Calculated properties

* ordered In0.25Ga0.75Sb0.5As0.5 (space group P3m1): r2SCAN density 5.465 g/cm³, mean distance to the nearest neighbour 2.565 Å, lattice constant a 4.241 Å, lattice constant c 13.99 Å, mean distance from the Sb site to its 4 nearest neighbours 2.631 Å
* ordered Ga0.4Al0.2In0.4Sb (space group R3m): r2SCAN density 5.301 g/cm³, mean distance to the nearest neighbour 2.705 Å, lattice constant a 4.460 Å, lattice constant c 54.81 Å, mean distance from the In site to its 4 nearest neighbours 2.792 Å
* WTiO5 (space group Amm2): r2SCAN density 5.729 g/cm³, mean distance to the nearest neighbour 1.875 Å, lattice constant a 3.753 Å, lattice constant b 3.787 Å, lattice constant c 12.71 Å, mean distance from the Ti site to its 6 nearest neighbours 1.997 Å
* Sr2SSe (space group R3m): r2SCAN density 4.036 g/cm³, mean distance to the nearest neighbour 3.058 Å, lattice constant a 4.273 Å, lattice constant c 22.34 Å, shortest distance from Sr to another atom 3.024 Å
* SnPb4S2Te3 (space group Cm): PBEsol density 7.813 g/cm³, mean distance to the nearest neighbour 3.054 Å, lattice constant a 7.582 Å, lattice constant b 4.379 Å, lattice constant c 18.03 Å, β of the conventional cell 98.07 °
* ordered Hf0.25Ti0.25Zr0.5S1.5Se0.5 (space group Cm): HSE06+D3 density 4.586 g/cm³, mean distance to the nearest neighbour 2.498 Å, lattice constant a 12.13 Å, lattice constant b 7.236 Å, lattice constant c 8.708 Å, β of the conventional cell 134.0 °
* AuMgRbS2 (space group Cmme): r2SCAN density 4.765 g/cm³, mean distance to the nearest neighbour 2.573 Å, lattice constant a 6.367 Å, lattice constant b 13.88 Å, lattice constant c 5.850 Å, mean distance from the S site to its 3 nearest neighbours 2.432 Å
* CoSn (space group Cmcm): r2SCAN density 8.833 g/cm³, mean distance to the nearest neighbour 2.576 Å, lattice constant a 3.851 Å, lattice constant b 6.677 Å, lattice constant c 5.195 Å, mean distance from the Sn site to its 10 nearest neighbours 2.913 Å
* ordered CaSn0.5Si0.5As2 (space group I-4): r2SCAN density 4.084 g/cm³, mean distance to the nearest neighbour 2.523 Å, lattice constant a 6.930 Å, lattice constant c 8.918 Å, mean distance from the Ca site to its 4 nearest neighbours 2.959 Å
* ordered LaZn0.5Cd1.5 (space group P-6m2): r2SCAN density 7.297 g/cm³, mean distance to the nearest neighbour 3.042 Å, lattice constant a 4.988 Å, lattice constant c 7.186 Å, mean distance from Cd to its 3 nearest neighbours 2.880 Å, mean distance from Zn to its 3 nearest neighbours 2.880 Å
* rhenium sulfide selenide (ReSeS) (space group P2/m): r2SCAN+rVV10 density 8.437 g/cm³, mean distance to the nearest neighbour 2.405 Å, lattice constant a 5.776 Å, lattice constant b 3.207 Å, lattice constant c 12.69 Å, β of the conventional cell 95.18 °
* ordered Ta0.5Nb0.5W (space group F-43m): PBEsol density 16.18 g/cm³, mean distance to the nearest neighbour 2.776 Å, lattice constant a 6.410 Å, mean distance from the Nb site to its 8 nearest neighbours 2.776 Å
* RaBaSe2 (space group P4/mmm), 1 + 1 superlattice: r2SCAN density 5.623 g/cm³, mean distance to the nearest neighbour 3.376 Å, lattice constant a 4.775 Å, lattice constant c 6.753 Å, mean distance from Ra to its 6 nearest neighbours 3.376 Å, mean distance from Ba to its 6 nearest neighbours 3.376 Å
* ordered Zr0.5Ti0.5Zn2 (space group F-43m), +2.25% biaxial strain in the (001) plane: r2SCAN density 6.857 g/cm³, mean distance to the nearest neighbour 2.694 Å, shortest distance from Ti to its first shell of neighbours 2.959 Å, longest distance from Ti to its first shell of neighbours 3.159 Å, strain normal to the (001) plane -1.460 %
* Mg2Cd5STe6 (space group R3m): r2SCAN density 5.025 g/cm³, mean distance to the nearest neighbour 2.747 Å, lattice constant a 4.553 Å, lattice constant c 77.78 Å, mean distance from the Cd site to its 4 nearest neighbours 2.803 Å
* AgCs3O2 (space group Ibam): r2SCAN density 5.087 g/cm³, mean distance to the nearest neighbour 2.488 Å, lattice constant a 6.803 Å, lattice constant b 13.33 Å, lattice constant c 7.754 Å, mean distance from the Cs site to its 4 nearest neighbours 3.131 Å
* Pt3Al (space group I4/mcm): r2SCAN density 17.23 g/cm³, mean distance to the nearest neighbour 2.598 Å, lattice constant a 5.471 Å, lattice constant c 7.885 Å, mean distance from the Pt site to its first shell of neighbours 2.796 Å [measured: Pt3Al (phase not stated): density 17.453 g/cm³ (X-ray)]
* Al5In2As5P2 (space group R3m): r2SCAN density 4.016 g/cm³, mean distance to the nearest neighbour 2.464 Å, lattice constant a 4.053 Å, lattice constant c 69.84 Å, mean distance from the P site to its 4 nearest neighbours 2.472 Å
* Al4Pt (space group R-3m): r2SCAN density 6.433 g/cm³, mean distance to the nearest neighbour 2.676 Å, lattice constant a 2.908 Å, lattice constant c 32.03 Å, mean distance from the Pt site to its 12 nearest neighbours 2.758 Å
* ordered CGe0.5Si0.5 (space group P3m1): r2SCAN density 4.152 g/cm³, mean distance to the nearest neighbour 1.849 Å, lattice constant a 2.922 Å, lattice constant c 13.49 Å, mean distance from the C site to its 4 nearest neighbours 1.797 Å
* tin telluride (SnTe) (space group R-3m): r2SCAN+rVV10 density 6.083 g/cm³, mean distance to the nearest neighbour 2.935 Å, lattice constant a 4.298 Å, lattice constant c 25.22 Å, mean distance from the Sn site to its 6 nearest neighbours 3.103 Å [measured: SnTe (Fm-3m): density 6.15 g/cm³ (solid at the melting point)]
* AgNb2 (space group Fmmm): PBEsol density 9.509 g/cm³, mean distance to the nearest neighbour 2.743 Å, lattice constant a 3.405 Å, lattice constant b 4.301 Å, lattice constant c 14.01 Å, mean distance from the Ag site to its 12 nearest neighbours 2.944 Å
* Zn3Pb2Se3Te2 (space group R3m): HSE06 density 5.864 g/cm³, mean distance to the nearest neighbour 2.644 Å, lattice constant a 4.217 Å, lattice constant c 60.83 Å, mean distance from the Pb site to its 4 nearest neighbours 3.062 Å
* yavapaiite-type SrGeP2O8 (space group C2/m): r2SCAN density 3.971 g/cm³, mean distance to the nearest neighbour 1.645 Å, lattice constant a 7.851 Å, lattice constant b 5.091 Å, lattice constant c 7.349 Å, β of the conventional cell 94.30 °